Calculated properties

Task: estimate the r2SCAN result for wolframite InTaO4 (space group P2/c).
Answer: mean distance from the In site to its 8 nearest neighbours 2.443 Å